Simulation summary

Compound, Case, Theory, Remark, ω_harm [cm^-1]
clean Si(001)-2×1, "band of the antisymmetric Si-H stretch of SiH3 bonded to Sn (one mode per cell) at the reacting site after the step SiH4(g) → SiH3* + H* (at the two atoms of one dimer (bare Si and bare Sn)), 2.4 nm² cell", DFT-PBEsol, the product may have lower forms, 2165
α-cristobalite SiO2(101) surface with 4.9 single silanol groups per nm², "band of the antisymmetric Hf-O stretch of O bonded to two Hf (mixed with the motion of the slab's own bonds; one mode per cell) at the reacting site after the step Hf-O-H* + HfCl4 → Hf-O-HfCl3* + HCl (earlier: HfCl4 binds at O-H and loses Cl as HCl, then H2O replaces the grafted group's Cl with OH, releasing HCl (three times)), cell area 1.6 nm²", rev-vdW-DF2, "such values missed their lab check in r2SCAN+rVV10; the product may have lower forms; less sure, as it couples to atoms that were held", 673